cubic C3Ge5 (space group P-43m), -2% uniaxial strain along [001] by PET-OMat-S (machine-learned potential) (remark: without LO-TO splitting) => maximum zone-center phonon frequency (no LO-TO splitting) 605 cm-1
monoclinic GeO7SiY2 (space group Cm), +1.5% uniaxial strain along [001], other dimensions held by vdW-DF-cx => conduction-band effective mass 0.48 m₀